First-principles data

orthorhombic AgCu5Sb2 (Amm2, #38) by SevenNet-l3i5 (machine-learned potential) -> lowest ω_opt(Γ) (< 0 if imaginary) 44.63 cm⁻¹
GaAlP2 (P3m1), at 1 GPa by PW91 -> lowest ω_opt(Γ) (< 0 if imaginary) 89.40 cm⁻¹
trigonal Ga2H2Pb (P-3m1, #164) by PET-OMat-S (machine-learned potential) -> lowest ω_opt(Γ) (< 0 if imaginary) -68.02 cm⁻¹
Sr2HfO4 (I4/mmm), on the lattice of Sr2TiO4 by optB88-vdW -> lowest ω_opt(Γ) (< 0 if imaginary) 92.66 cm⁻¹
CuI (P4/nmm), +1% uniaxial strain along [110] by PBE+D3(BJ) -> lowest ω_opt(Γ) (< 0 if imaginary) 17.78 cm⁻¹
cubic F2Sr (Fm-3m, #225) by GGA-PBEsol -> lowest ω_opt(Γ) (< 0 if imaginary) 215.2 cm⁻¹
SiGe (Ama2), +4.5% shear strain between [001] and [010] by GGA-PBE -> lowest ω_opt(Γ) (< 0 if imaginary) 66.34 cm⁻¹
trigonal CN3Ru3Ti (P3m1, #156) by PET-OMat-S (machine-learned potential) -> lowest ω_opt(Γ) (< 0 if imaginary) -118.7 cm⁻¹
NbS2, 2D sheet, in-plane εxx = εyy = +2% by GGA-PBE -> lowest ω_opt(Γ) (< 0 if imaginary) 193.6 cm⁻¹
monoclinic HfPtS4 (P2/m, #10) by PBE+D3(BJ) -> lowest ω_opt(Γ) (< 0 if imaginary) -83.97 cm⁻¹
trigonal CdMg2Sb2 (P-3m1, #164) by PW91 -> lowest ω_opt(Γ) (< 0 if imaginary) 61.90 cm⁻¹
CaF2-type CoSi2, +2.4% biaxial (001) strain at constant perpendicular cell length by CHGNet 0.3.0 (machine-learned potential) -> lowest ω_opt(Γ) (< 0 if imaginary) -142.1 cm⁻¹